Calculations on Cs3K3H4F2 (space group C2) with r2SCAN+D3(BJ)-ATM+SOC (remark: doubtful) yield an electron effective mass m* of 0.82 m₀.
Calculations on BiI2Br (space group P1) with LDA yield an electron effective mass m* of 0.50 m₀.
Calculations on a freestanding sheet of La2GeI2 (space group P-3m1) (layer count 3) with PBEsol+D3 (remark: doubtful: the gap is so narrow that the bands may be inverted) yield an electron effective mass m* of 0.20 m₀.
With r2SCAN+D3(BJ)-ATM+SOC, we obtain for a sheet of InGaSTe (space group R3m) (1 layer) an electron effective mass m* of 0.21 m₀.
Calculations on YAgSe2 (space group P-3m1) with PBEsol yield an electron effective mass m* of 0.42 m₀.
Calculations on ordered In0.8Al0.2P (space group I-4m2) with PBEsol yield an electron effective mass m* of 0.08 m₀.
With r2SCAN+D3(BJ)-ATM, we obtain for Y2LuScO6 (space group P21/c) (remark: doubtful) an electron effective mass m* of 2.66 m₀.
With LDA, we obtain for Ca2MnBr6 (space group C2/m) an electron effective mass m* of 2.80 m₀.